DFT results

We ran r2SCAN molecular dynamics on the Al recoil in AlSb (F-43m, No. 216) (PKA bonded to 4 Sb, 144-atom supercell, 0 K, recoil along [0.34 0.92 -1], 49° from the direction to a bonded neighbor, impact parameter 1.1 Å relative to the Al atom 4.2 Å ahead) (remark: not checked against measurements; from the kinematics of one head-on collision with a free atom) and found that its kinematic threshold energy E_th of incident H ions for any lasting lattice damage is 52.1 eV, its kinematic threshold energy E_th of incident He ions for any lasting lattice damage is 16.1 eV, its kinematic threshold energy E_th of incident B ions for any lasting lattice damage is 8.86 eV, its kinematic threshold energy E_th of incident F ions for any lasting lattice damage is 7.47 eV, its kinematic threshold energy E_th of incident Ar ions for any lasting lattice damage is 7.52 eV and its kinematic threshold energy E_th of incident As ions for any lasting lattice damage is 9.30 eV.
When the O recoil in HfO2 (monoclinic baddeleyite, a < b < c, β = 99°, bonded to 3 Hf, 192-atom supercell at 0 K, recoil along [0.28 -0.91 -1], 45° from pointing at a bonded neighbour, impact parameter 0.3 Å to the O atom 2.5 Å ahead) is calculated with r2SCAN molecular dynamics (remark: this method missed its lab check in oxides; the pseudopotentials are a few % off in the closest collision; from the kinematics of one head-on collision with a free atom), the kinematic threshold energy E_th of incident H ions for any lasting lattice damage is 168 eV, the kinematic threshold energy E_th of incident He ions for any lasting lattice damage is 58.4 eV, the kinematic threshold energy E_th of incident B ions for any lasting lattice damage is 38.9 eV, the kinematic threshold energy E_th of incident F ions for any lasting lattice damage is 37.7 eV, the kinematic threshold energy E_th of incident Ar ions for any lasting lattice damage is 45.8 eV and the kinematic threshold energy E_th of incident As ions for any lasting lattice damage is 64.5 eV.